First-principles data

Crystal, Symmetry, System, Method, Remark, Result
Y₄S, R-3m, -, r²SCAN+SOC, -, average volume per atom 29.5 Å³ per atom
GeSi₃, P-4m2, +1.5% shear strain between [100] and [001], PBEsol on HSE06 bands + SOC, doubtful, "electron mobility (directional average, 300 K) 1886 cm²/(V s); hole mobility μh at 300 K (averaged over directions) 1709 cm²/(V s)"
SrLaYF₈, C2, -, vdW-DF-cx, doubtful, hole conductivity effective mass (directional harmonic mean) 2.748 m_0
Ga₂AlBN₄, P-42m, +0.75% shear strain between [100] and [001], SCAN+rVV10, -, theoretical smallest direct gap 3.314 eV